* monoclinic Ti8NiO18 (C2/m): r2SCAN total magnetic moment per atom 0.00 μ_B/atom
* Cs2AgVTe4 (Fddd): r2SCAN+rVV10 total magnetic moment per atom 0.00 μ_B/atom
* triclinic C12As4N12BrF31 (P1): HSE06+D3 total magnetic moment per atom 0.00 μ_B/atom
* tetragonal Hg3MgTe4 (I-42m): r2SCAN+rVV10 total magnetic moment per atom 0.00 μ_B/atom
* orthorhombic Al3ScN4 (Cmmm): r2SCAN total magnetic moment per atom 0.00 μ_B/atom
* rhombohedral HgPbAg2Te4 (R-3m): r2SCAN+rVV10 total magnetic moment per atom 0.00 μ_B/atom
* CaY7Ag2Si6As4 (R3m): r2SCAN total magnetic moment per atom 0.00 μ_B/atom
* BeB144O23 (Cm): r2SCAN total magnetic moment per atom 0.00 μ_B/atom